First-principles data

At the PBEsol level, Sn2CGe (space group R3m, No. 160) shows a lowest optical phonon frequency at Γ (imaginary shown as negative) of 53.13 1/cm.
According to PET-OMat-S (machine-learned potential), CsK3Cl4 (space group R-3m, No. 166) has a lowest optical phonon frequency at Γ (imaginary shown as negative) of 40.28 1/cm.
According to PET-MAD-S 1.6 (machine-learned potential), In5P3As2 (space group R3m, No. 160) has a lowest optical phonon frequency at Γ (imaginary shown as negative) of 34.37 1/cm.
At the PET-MAD-S 1.6 (machine-learned potential) level, Ca2F3Cl (space group R3m, No. 160) shows a lowest optical phonon frequency at Γ (imaginary shown as negative) of 102.3 1/cm.
According to SevenNet-l3i5 (machine-learned potential), WMo2Ge4Si2 (space group C2/m, No. 12) has a lowest optical phonon frequency at Γ (imaginary shown as negative) of 98.44 1/cm.
At the PET-MAD-S 1.6 (machine-learned potential) level, Zr2Ti3N5 (space group C2/m, No. 12) shows a lowest optical phonon frequency at Γ (imaginary shown as negative) of 179.5 1/cm.
According to PET-OMat-S+D3(BJ) (machine-learned potential), Sn2SSe3 (space group P21/m) has a lowest optical phonon frequency at Γ (imaginary shown as negative) of 41.35 1/cm.
According to PET-OMAD-S (machine-learned potential), Na2CdSnTe4 (space group I-42m) has a lowest optical phonon frequency at Γ (imaginary shown as negative) of 36.03 1/cm.
According to EAM (force field), CoCu3 (space group Fm-3m, No. 225) has a lowest optical phonon frequency at Γ (imaginary shown as negative) of 185.1 1/cm.
At the PET-OMat-S (machine-learned potential) level, SnGeSi4 (space group Imm2, No. 44) shows a lowest optical phonon frequency at Γ (imaginary shown as negative) of 76.99 1/cm.
According to PBE, Sc2In2AlN5 (space group Imm2) has a lowest optical phonon frequency at Γ (imaginary shown as negative) of -178.8 1/cm.
At the PET-OMat-S (machine-learned potential) level, WPtNi (space group Imm2, No. 44) shows a lowest optical phonon frequency at Γ (imaginary shown as negative) of 115.9 1/cm.
At the PBE+D3(BJ) level, SnGeS2Se2 (space group Pm, No. 6) shows a lowest optical phonon frequency at Γ (imaginary shown as negative) of 73.40 1/cm.
According to r2SCAN+rVV10, Pb3S2Se (space group Immm, No. 71) has a lowest optical phonon frequency at Γ (imaginary shown as negative) of 26.48 1/cm.
According to PET-OMAD-S (machine-learned potential), PdPtS2 (space group Pmm2, No. 25) has a lowest optical phonon frequency at Γ (imaginary shown as negative) of 35.63 1/cm.
According to PET-OMat-S (machine-learned potential), CoPt2Ni2 (space group Imm2, No. 44) has a lowest optical phonon frequency at Γ (imaginary shown as negative) of 92.14 1/cm.